Calculated properties

According to B2GP-PLYP-D3(BJ)//ωB97X-D3(BJ), the gas-phase dissociation BBr3(py) → BBr3 + pyridine (py: pyridine) (remark: not checked against measurements) has a bond strength (BDE, 0 K) of 1.27 eV. At the r2SCAN-D4//ωB97X-D3(BJ) level, the gas-phase dissociation GeCl3(NHMe) → GeCl2(NHMe) + Cl (remark: not checked against measurements) shows a bond strength (BDE, 0 K) of 3.69 eV. According to PBE0-D3(BJ)//ωB97X-D3(BJ), the gas-phase dissociation WO2(OiPr)2 → WO2(OiPr) + OiPr (remark: not checked against measurements) has a bond strength (BDE, 0 K) of 4.66 eV. At the r2SCAN-D4//ωB97X-D3(BJ) level, the gas-phase dissociation Sb(SiMe3)2 → Sb(SiMe3) + SiMe3 (remark: not checked against measurements) shows a bond strength (BDE, 0 K) of 2.38 eV. At the B2GP-PLYP-D3(BJ)//ωB97X-D3(BJ) level, the gas-phase dissociation Ru(dmbd)(CO)2 → Ru(dmbd)(CO) + CO (dmbd: 2,3-dimethylbutadiene) (remark: not checked against measurements) shows a bond strength (BDE, 0 K) of 2.05 eV. According to ωB97M-V//ωB97X-D3(BJ), O atom loss from gaseous RuOBr4 to form RuBr4 (remark: not checked against measurements; unsure, as CCSD(T) disagrees) has a bond strength (BDE, 0 K) of 3.01 eV. According to CCSD(T)//ωB97X-D3(BJ), the gas-phase dissociation NiCp → Ni + Cp (remark: not checked against measurements) has a bond strength (BDE, 0 K) of 3.27 eV. At the PBE0-D3(BJ)//ωB97X-D3(BJ) level, the gas-phase dissociation pyrrole → C4H4N (SMILES C1=C[N]C=C1) + H (remark: not checked against measurements) shows a bond strength (BDE, 0 K) of 3.98 eV. At the ωB97M-V//ωB97X-D3(BJ) level, the gas-phase dissociation SiH3(vinyl) → SiH2(vinyl) + H (remark: not checked against measurements) shows a bond strength (BDE, 0 K) of 3.86 eV. According to PBE0-D3(BJ)//ωB97X-D3(BJ), the gas-phase dissociation Zr(NHMe)4 → Zr(NHMe)3 + NHMe (remark: not checked against measurements) has a bond strength (BDE, 0 K) of 3.75 eV. According to CCSD(T)//ωB97X-D3(BJ), cleavage of the PH–SiH3 bond in gas-phase PH(SiH3) (remark: not checked against measurements) has a bond strength (BDE, 0 K) of 2.77 eV. According to ωB97M-V//ωB97X-D3(BJ), the gas-phase dissociation BMe(NMe2)2 → BMe(NMe2) + NMe2 (remark: not checked against measurements) has a bond strength (BDE, 0 K) of 4.71 eV. At the PBE0-D3(BJ)//ωB97X-D3(BJ) level, the gas-phase dissociation GaH(OMe) → GaH + OCH3 (remark: not checked against measurements) shows a bond strength (BDE, 0 K) of 2.26 eV. At the ωB97M-V//ωB97X-D3(BJ) level, the gas-phase dissociation BCl3(NCMe) → BCl2(NCMe) + Cl (NCMe: acetonitrile) (remark: not checked against measurements) shows a bond strength (BDE, 0 K) of 3.68 eV. At the ωB97M-V//ωB97X-D3(BJ) level, F atom loss from gaseous TiF(OH) to form Ti(OH) (remark: not checked against measurements; a ground state's spin is unsure) shows a bond strength (BDE, 0 K) of 6.57 eV. According to PBE0-D3(BJ)//ωB97X-D3(BJ), cleavage of the ZnH–OH bond in gas-phase ZnH(OH) (remark: not checked against measurements) has a bond strength (BDE, 0 K) of 4.18 eV. At the r2SCAN-D4//ωB97X-D3(BJ) level, the gas-phase dissociation Ni(CO)(PMe3) → Ni(PMe3) + CO (remark: not checked against measurements; a ground state's spin is unsure) shows a bond strength (BDE, 0 K) of 2.59 eV. At the CCSD(T)//ωB97X-D3(BJ) level, the gas-phase dissociation AlH(NMe2)2 → Al(NMe2)2 + H (remark: not checked against measurements) shows a bond strength (BDE, 0 K) of 3.71 eV. At the CCSD(T)//ωB97X-D3(BJ) level, H atom loss from gaseous NSi2H6 to form SiH3NSiH2 (parent molecule: disilylaminyl radical) (remark: not checked against measurements) shows a bond strength (BDE, 0 K) of 1.66 eV. According to CCSD(T)//ωB97X-D3(BJ), O atom loss from gaseous IrO2F to form IrOF (remark: not checked against measurements; some of this molecule's thresholds have a large triples correction) has a bond strength (BDE, 0 K) of 4.28 eV. At the r2SCAN-D4//ωB97X-D3(BJ) level, the gas-phase dissociation SiOF(OH) → SiOF + OH (remark: not checked against measurements) shows a bond strength (BDE, 0 K) of 5.11 eV. According to B2GP-PLYP-D3(BJ)//ωB97X-D3(BJ), the gas-phase dissociation AlH(iBu) → AlH + iBu (remark: not checked against measurements) has a bond strength (BDE, 0 K) of 1.80 eV. According to PBE0-D3(BJ)//ωB97X-D3(BJ), the gas-phase dissociation IrCp(CO)2 → Ir(CO)2 + Cp (remark: not checked against measurements) has a bond strength (BDE, 0 K) of 4.13 eV. At the PBE0-D3(BJ)//ωB97X-D3(BJ) level, the gas-phase dissociation Ru(dmbd)(CO)3 → Ru(CO)3 + dmbd (dmbd: 2,3-dimethylbutadiene) (remark: not checked against measurements) shows a bond strength (BDE, 0 K) of 2.86 eV.